Simulation summary

1. Cu2 Ga1 In1 S4 (space group I-4), -1.5% equibiaxial strain in (001): PBEsol+D3(BJ)+SOC (remark: doubtful: the gap is so narrow that the bands may be inverted) harmonic average of the effective mass of holes over crystal directions 0.196 m_0
2. Ge2 Si1 (space group Imma), +0.75% shear deformation between [001] and [100]: DFT (r2SCAN) harmonic average of the effective mass of holes over crystal directions 0.128 m_0, E_strain 0.260 meV/atom, shearing stress 0.543 GPa